Simulation summary

Crystal, Space group, System, Method, Direction-averaged surface stress (tensile positive) [N/m]
BaP8(010) slab, "P-1, no. 2", "top layer P, then BaP2", DFT (r2SCAN), 0.7